monoclinic ZrO2 [P21/c], Ti on Zr's site, charge 0
functional: DFT (r2SCAN)
Bader charge of Zr (mean over 3 atoms 3.5 Å from the defect's centre): 2.66 e
Bader charge of Zr (one atom 3.6 Å from the defect's centre): 2.66 e
Bader charge of O (one atom 3.7 Å from the defect's centre): -1.30 e
Bader charge of Zr (one atom 3.8 Å from the defect's centre): 2.66 e
Bader charge of O (one atom 4.4 Å from the defect's centre): -1.36 e
Bader charge of O (one atom 5.4 Å from the defect's centre): -1.30 e